Calculated properties

According to MACE-MPA-0 (machine-learned potential), C3 Ge1 Si4 [Cm] (under uniaxial strain of -1.5% in the [010] direction) has a volume of 12.8 Å³/atom.